| crystal | system | theory | remark | relaxation energy (charge 0, from the geometry of charge -1) [eV] | Huang Rhys factor (charge 0, from the geometry of charge -1) | effective phonon energy (charge 0, along the 0/-1 configuration coordinate) [meV] | relaxation energy (charge -1, from the geometry of charge 0) [eV] | Huang Rhys factor (charge -1, from the geometry of charge 0) | effective phonon energy (charge -1, along the 0/-1 configuration coordinate) [meV] |
|---|---|---|---|---|---|---|---|---|---|
| monoclinic HfO2 | Br on the O site, O site type: 3 × Hf at mean 2.08 Å, spin polarization 1 μB at q = 0 and 0 μB at q = -1 | HSE | such values missed their lab check | 0.68 | 16 | 30 | 0.54 | 13 | 28 |